[HSE06-D3(BJ)//r2SCAN+rVV10 with a CCSD(T) cluster correction] H-terminated Si(110) except at the reaction site, reaction H2Se(g) → SeH* + H* (dissociative adsorption) at two bonded surface atoms (bare Si and bare Si), cell cross-section 1.25 nm² parallel to the surface (remark: r2SCAN+rVV10 missed its lab check on barriers): activation energy from the adsorbed state = 0.13 eV, apparent activation energy (TS relative to the separated reactants) = -0.68 eV, reverse reaction barrier = 2.25 eV
[ωB97M-V//r2SCAN+rVV10 with a CCSD(T) cluster correction] α-cristobalite SiO2(101) with 2.4 OSiMe3 and 2.4 OH per nm², etch step (*O)Si(CH3)3 + FNO(g) → (*O)SiF(CH3)2 + CH3(NO)(g) (FNO replacing CH3), 1.63 nm² cell (remark: r2SCAN+rVV10 missed its lab check on barriers; a lower path may exist): activation energy from the adsorbed state = 1.45 eV, energy of the transition state relative to the isolated reactants = 1.31 eV, E_a,overall (largest rise from any state to a later one, incl. desorption) = 1.45 eV
[rev-vdW-DF2//r2SCAN+rVV10] clean Si(001)-2×1 with +3.0% in-plane biaxial strain, reaction Ge (second layer) + Si (top layer) → Ge (top layer) + Si (second layer) (direct exchange between the top two layers; the two bonded atoms swap places directly, with no adatom or vacancy to help), cell cross-section 2.51 nm² parallel to the surface (remark: not checked against measurements; a bare dimer is flat rather than buckled in some state; a higher saddle may lie on the way; a structure isn't fully relaxed; on this stretched face a flat dimer may be lower; other bonds change too): forward activation energy = 1.44 eV, reverse activation energy from an intermediate = 1.79 eV